Computed values

Compound	System	Method	Remark	Result
amorphous InGaO_x (In/Ga = 1/2)	Ga atom (bonded to 4 O at 1.79 to 1.89 Å), defect-free, melt-quenched sample 8	r2SCAN with semicore states	such values missed their lab check; a learned potential made the glass	quadrupole coupling C_Q of ⁷¹Ga -15.8 MHz
glassy Ga₂O₃	Ga atom (bonded to 4 O; 2.84 Å from the defect) at an O vacancy (charge +2; the missing O was bonded to 3 Ga; nearest metals Ga at 2.4 Å, Ga at 2.7 Å, Ga at 2.8 Å, Ga at 3.0 Å and Ga at 3.0 Å)	DFT (r2SCAN)	such values missed their lab check; a learned potential made the glass	quadrupole coupling C_Q of ⁷¹Ga 22.2 MHz; field-gradient asymmetry η 0.65